Simulation summary

crystal, symmetry, functional, result, expt.
Mg4Mo2O9, C2/c, r2SCAN+U, electron density of states mass 12 m_e; effective density of conduction states at 300 K 1e+21 per cm³; distance to the next conduction band of its spin 0.00 eV; distance to the conduction bottom of the other spin 0.51 eV; hole mass 14 m_e; hole density of states mass 10 m_e, -
Rb3NaIrO4, C2/c, r2SCAN meta-GGA, electron density of states mass 14 m_e; effective density of conduction states at 300 K 1.2e+21 per cm³; distance to the next conduction band of its spin 0.00 eV; hole density of states mass 20 m_e; effective density of valence states at 300 K 2.3e+21 per cm³; distance to the next valence band of its spin 0.45 eV, -
CsRb2LaF6, C2/m, r2SCAN meta-GGA, electron density of states mass 0.56 m_e; effective density of conduction states at 300 K 1.1e+19 per cm³; distance to the next conduction band 1.07 eV; hole mass 6.4 m_e; hole density of states mass 9.7 m_e; effective density of valence states at 300 K 7.6e+20 per cm³, -
C12H30IN6NaO6, R-3, r2SCAN+rVV10, electron density of states mass 0.66 m_e; effective density of conduction states at 300 K 1.3e+19 per cm³; distance to the next conduction band 1.41 eV; hole mass 15 m_e; hole density of states mass 12 m_e; effective density of valence states at 300 K 1e+21 per cm³, -
C4H12CoN2O6S2, P2_1/c, r2SCAN+rVV10, electron density of states mass 17 m_e; effective density of conduction states at 300 K 1.8e+21 per cm³; distance to the next conduction band of its spin 0.97 eV; hole mass 19 m_e; hole density of states mass 12 m_e; effective density of valence states at 300 K 1.1e+21 per cm³, -
CaMg14ZnO16, P4/mmm, r2SCAN meta-GGA, electron density of states mass 0.38 m_e; effective density of conduction states at 300 K 5.8e+18 per cm³; distance to the next conduction band 2.24 eV; hole mass 2.0 m_e; hole density of states mass 4.3 m_e; effective density of valence states at 300 K 2.2e+20 per cm³, -
ZnScInF6, P312, r2SCAN meta-GGA, electron density of states mass 0.69 m_e; effective density of conduction states at 300 K 1.4e+19 per cm³; distance to the next conduction band 0.54 eV; hole mass 2.2 m_e; hole density of states mass 3.2 m_e; effective density of valence states at 300 K 1.4e+20 per cm³, -
Cs3Pb2P7O21, P-1, r2SCAN meta-GGA, electron density of states mass 4.6 m_e; effective density of conduction states at 300 K 2.4e+20 per cm³; distance to the next conduction band 0.00 eV; hole mass 18 m_e; hole density of states mass 8.6 m_e; effective density of valence states at 300 K 6.3e+20 per cm³, -
CsSBr2, C2, r2SCAN+rVV10, electron density of states mass 5.5 m_e; effective density of conduction states at 300 K 3.3e+20 per cm³; distance to the next conduction band 0.34 eV; hole mass 2.6 m_e; hole density of states mass 3.0 m_e; effective density of valence states at 300 K 1.3e+20 per cm³, -
TiH2Br3, P63/mmc, r2SCAN+U+rVV10, electron density of states mass 13 m_e; effective density of conduction states at 300 K 1.2e+21 per cm³; distance to the next conduction band of its spin 0.00 eV; hole mass 2.6 m_e; hole density of states mass 5.2 m_e; effective density of valence states at 300 K 2.9e+20 per cm³, -
K3Dy2YO6, C2/m, r2SCAN meta-GGA, electron density of states mass 1.5 m_e; effective density of conduction states at 300 K 4.7e+19 per cm³; distance to the next conduction band 0.74 eV; hole mass 2.3 m_e; hole density of states mass 4.4 m_e; effective density of valence states at 300 K 2.3e+20 per cm³, -
Cs3Sr2US6, C2/m, r2SCAN+rVV10, electron density of states mass 7.9 m_e; effective density of conduction states at 300 K 5.5e+20 per cm³; distance to the next conduction band of its spin 0.01 eV; distance to the conduction bottom of the other spin 0.42 eV; hole density of states mass 20 m_e; effective density of valence states at 300 K 2.3e+21 per cm³, -
NaGeH, P2_1/m, r2SCAN meta-GGA, electron density of states mass 0.31 m_e; effective density of conduction states at 300 K 4.3e+18 per cm³; distance to the next conduction band 1.32 eV; hole mass 0.26 m_e; hole density of states mass 0.69 m_e; effective density of valence states at 300 K 1.4e+19 per cm³, -
Sr2CaS3, P-3m1, r2SCAN+rVV10, electron density of states mass 1.0 m_e; effective density of conduction states at 300 K 2.6e+19 per cm³; distance to the next conduction band 1.71 eV; hole mass 0.93 m_e; hole density of states mass 1.4 m_e; effective density of valence states at 300 K 4.2e+19 per cm³, -
cesium superoxide, C2/m, r2SCAN meta-GGA, electron density of states mass 2.0 m_e; effective density of conduction states at 300 K 7.1e+19 per cm³; distance to the next conduction band of its spin 4.69 eV; distance to the conduction bottom of the other spin 3.40 eV; hole mass 5.2 m_e; hole density of states mass 4.2 m_e, -
Cs2CoI5, I4mm, r2SCAN+U+rVV10, electron density of states mass 1.5 m_e; effective density of conduction states at 300 K 4.8e+19 per cm³; distance to the next conduction band of its spin 3.87 eV; distance to the conduction bottom of the other spin 1.71 eV; hole mass 0.68 m_e; hole density of states mass 2.0 m_e, -
NaBaMnCl6, C2, r2SCAN+U+rVV10, electron density of states mass 6.2 m_e; effective density of conduction states at 300 K 3.9e+20 per cm³; distance to the next conduction band of its spin 4.86 eV; distance to the conduction bottom of the other spin 2.65 eV; hole mass 8.8 m_e; hole density of states mass 8.9 m_e, -
C10H24Cl3CuN, P-1, r2SCAN+rVV10, electron density of states mass 11 m_e; effective density of conduction states at 300 K 8.8e+20 per cm³; distance to the next conduction band of its spin 0.12 eV; distance to the conduction bottom of the other spin 4.04 eV; hole density of states mass 8.6 m_e; effective density of valence states at 300 K 6.4e+20 per cm³, -
SrCo4O8, C2/m, r2SCAN+U, electron density of states mass 8.9 m_e; effective density of conduction states at 300 K 6.7e+20 per cm³; distance to the next conduction band of its spin 0.38 eV; hole mass 4.0 m_e; hole density of states mass 5.8 m_e; effective density of valence states at 300 K 3.5e+20 per cm³, -
C3H10Cl2N2, P21/c, r2SCAN+rVV10, electron density of states mass 6.6 m_e; effective density of conduction states at 300 K 4.2e+20 per cm³; distance to the next conduction band 0.00 eV; hole mass 8.6 m_e; hole density of states mass 6.4 m_e; effective density of valence states at 300 K 4.1e+20 per cm³, -
KBa3NbO6, R-3c, r2SCAN meta-GGA, electron density of states mass 3.1 m_e; effective density of conduction states at 300 K 1.4e+20 per cm³; distance to the next conduction band 0.14 eV; hole mass 7.7 m_e; hole density of states mass 20 m_e; effective density of valence states at 300 K 2.2e+21 per cm³, -
phosphorus, P-3m1, r2SCAN+rVV10, electron density of states mass 1.3 m_e; effective density of conduction states at 300 K 3.6e+19 per cm³; distance to the next conduction band 1.77 eV; hole mass 0.55 m_e; hole density of states mass 2.1 m_e; effective density of valence states at 300 K 7.7e+19 per cm³, "P (black phosphorus, Cmce): hole mass = 0.427 m_e (single crystal, cyclotron mass, field perpendicular to ab plane, 1.3-3.2 meV, cyclotron resonance)"
MnO(SO4), Pnma, r2SCAN+U, electron density of states mass 2.2 m_e; effective density of conduction states at 300 K 8.3e+19 per cm³; distance to the next conduction band of its spin 0.01 eV; hole mass 2.4 m_e; hole density of states mass 10 m_e; effective density of valence states at 300 K 8.3e+20 per cm³, -
Tm2O3, Ia-3, r2SCAN meta-GGA, electron density of states mass 0.47 m_e; effective density of conduction states at 300 K 8.1e+18 per cm³; distance to the next conduction band 0.78 eV; hole mass 4.2 m_e; hole density of states mass 13 m_e; effective density of valence states at 300 K 1.1e+21 per cm³, -